First-principles data

At the HSE level, Vac_Be in magnesium beryllium tin arsenide MgBeSn2As4 (I-4) (remark: further charges may be stable) shows a charge-state transition level (+1/0) referenced to the VBM of 0.42 eV, a charge-state transition level (+1/0) under the CBM of 0.85 eV, a charge-state transition level (0/-2) referenced to the VBM of 0.53 eV and a charge-state transition level (0/-2) under the CBM of 0.73 eV.
At the HSE level, H_i in strontium magnesium silicide SrMgSi (Pnma) (remark: further charges may be stable) shows a charge-state transition level (+1/-1) referenced to the VBM of 0.08 eV and a charge-state transition level (+1/-1) under the CBM of 0.27 eV.